DFT results

Crystal	Case	Functional	Remark	Energy relative to the polar Pca21 phase [meV per formula unit]
Pbca Hf₀.₅Zr₀.₅O₂ with 3.12% Sr cation-site substitution, 1.56% compensating O-site vacancies and 1.56% uncompensated O-site vacancies	zero stress, one Zr₁₆Hf₁₅SrO₆₂ special quasirandom structure (SQS)	r2SCAN	not checked against measurements	-17.0